DFT results

| Crystal | Symmetry | Case | Theory | Remark | Result | experiment |
|---|---|---|---|---|---|---|
| VWCo2Sb2 | P-4m2 | - | DFT-HSE06 | - | DOS near EF (about ±0.2 eV) 0.172 states/eV per atom; electron spin polarization in an energy window around EF 93.60 %; maximum site-projected spin moment 2.403 μ_B | - |
| Pt2Au3 | R-3m | +1% (0001) biaxial strain | DFT-PBEsol | - | DOS near EF (about ±0.2 eV) 0.468 states/eV per atom; total energy per atom referenced to zero strain 3.070 meV per atom; average in-plane stress (tensile positive) 2.705 GPa | - |
| Ir2CuAgAl4 | C222 | - | DFT-PBEsol | - | DOS near EF (about ±0.2 eV) 0.084 states/eV per atom; polycrystalline shear modulus in the Voigt-Reuss-Hill approximation 97.10 GPa; Hill Young's modulus EH 247.9 GPa; VRH Poisson's ratio 0.276; longitudinal wave velocity of the polycrystalline aggregate 5.619 km s⁻¹; vt (polycrystal) 3.124 km s⁻¹ | - |
| BaSrAgBi | F-43m | in the unit cell of BaCaAgBi | WC | - | DOS near EF (about ±0.2 eV) 0.068 states/eV per atom | - |
| NiAuBi3 | P21/m | - | optB86b-vdW | - | DOS near EF (about ±0.2 eV) 0.455 states/eV per atom | - |
| FeMn4 | I4/m | in the unit cell of FeNi4 | PBEsol+SOC | - | DOS near EF (about ±0.2 eV) 1.621 states/eV per atom; maximum site-projected spin moment 0.018 μ_B | - |
| ScNb2Mo | Immm | - | LDA (VWN) | - | DOS near EF (about ±0.2 eV) 1.314 states/eV per atom; average electron speed at the Fermi level 3.448 10⁵ m/s | - |
| Sn2SSeTe2 | P3m1 | -1% (0001) biaxial strain | rVV10 | doubtful: it relaxed to a cell whose proportions differ from the given one's by over 8% | DOS near EF (about ±0.2 eV) 0.420 states/eV per atom; total energy per atom referenced to zero strain 1.090 meV per atom; average in-plane stress (tensile positive) -0.491 GPa | - |
| NiCuTe | F-43m | -2% (001) biaxial strain | optB86b-vdW | - | DOS near EF (about ±0.2 eV) 0.520 states/eV per atom; average electron speed at the Fermi level 5.744 10⁵ m/s; total energy per atom referenced to zero strain 3.815 meV per atom; average in-plane stress (tensile positive) -1.530 GPa | - |
| MnSe2 | P-3m1 | in the unit cell of MnS2 | PBEsol+SOC | - | DOS near EF (about ±0.2 eV) 0.596 states/eV per atom; maximum site-projected spin moment 2.594 μ_B; maximum absolute local orbital moment 0.026 μ_B | unstrained MnSe2 (pyrite, Pa-3): ordered moment = 5 μB (for Mn) |
| HfCu | P4/nmm | in the unit cell of HfPd | DFT-r2SCAN | - | DOS near EF (about ±0.2 eV) 0.539 states/eV per atom; average electron speed at the Fermi level 4.408 10⁵ m/s | - |
| WMo5 | C2/m | - | HSE12s | - | DOS near EF (about ±0.2 eV) 0.426 states/eV per atom | - |
| HfTaNb2C2 | P3m1 | in the unit cell of TiTaNb2C2 | mBEEF | - | DOS near EF (about ±0.2 eV) 0.561 states/eV per atom | - |
| YCoNiB2 | I-4m2 | - | AM05 | - | DOS near EF (about ±0.2 eV) 0.477 states/eV per atom | - |
| Ga3Al2N2As3 | R3m | - | DFT-HSE06 | - | DOS near EF (about ±0.2 eV) 0.063 states/eV per atom | - |
| MoCo2 | Immm | - | r2SCAN+rVV10 | - | DOS near EF (about ±0.2 eV) 0.821 states/eV per atom; average electron speed at the Fermi level 3.457 10⁵ m/s; electron spin polarization in an energy window around EF -40.03 %; maximum site-projected spin moment 1.412 μ_B | - |
| Ti2Se | P63/mmc | -3.6% (0001) biaxial strain | DFT (LDA) | - | DOS near EF (about ±0.2 eV) 0.497 states/eV per atom; total energy per atom referenced to zero strain 29.92 meV per atom; average in-plane stress (tensile positive) -8.699 GPa | - |
| LaZn3Si | P4mm | - | DFT-r2SCAN | - | DOS near EF (about ±0.2 eV) 0.307 states/eV per atom; ħω_p (directional average) 4.248 eV; free-carrier plasma energy in the ab plane 4.227 eV; Drude plasma energy ħω_p along the c axis 4.292 eV; product of resistivity and electron mean free path, averaged over directions 18.93 10⁻¹⁶ Ω m²; ρλ figure of merit for basal-plane transport 18.60 10⁻¹⁶ Ω m² | - |
| AgAuSn8 | C222 | - | HISS | - | DOS near EF (about ±0.2 eV) 0.385 states/eV per atom | - |
| Ag2CdVTe4 | I-42m | -1.5% uniaxial strain along [001], other dimensions held | DFT-HSE06 | - | DOS near EF (about ±0.2 eV) 0.283 states/eV per atom; electron spin polarization in an energy window around EF 63.73 %; maximum site-projected spin moment 1.985 μ_B; total energy per atom referenced to zero strain 1.192 meV per atom; axial stress under uniaxial loading (tensile positive) -0.789 GPa | - |
| ScHf2N3 | Immm | - | DFT-HSE06 | - | DOS near EF (about ±0.2 eV) 0.205 states/eV per atom | - |
| TiSTe | P-6m2 | at 3 GPa | HSE06+D3(BJ) | - | DOS near EF (about ±0.2 eV) 0.475 states/eV per atom; electron spin polarization in an energy window around EF 15.40 %; maximum site-projected spin moment 0.080 μ_B | - |
| D03 Cu3Al | - | - | DFT-r2SCAN | - | DOS near EF (about ±0.2 eV) 0.254 states/eV per atom; average electron speed at the Fermi level 12.33 10⁵ m/s | - |
| WPtHg | P4/nmm | - | DFT-HSE06 | - | DOS near EF (about ±0.2 eV) 0.374 states/eV per atom | - |